r²SCAN+rVV10 run on C6H12N2O2S (#2) finished: shear modulus = 9.3 GPa, Young's modulus = 22.9 GPa, Poisson ratio = 0.23, density = 1.54 g/cm³, hydrostatic bulk modulus = 13.8 GPa, universal anisotropy index = 0.51
r²SCAN+U run on Cu5F8 (copper fluoride) (#12) finished: volume = 11.9 Å³ per atom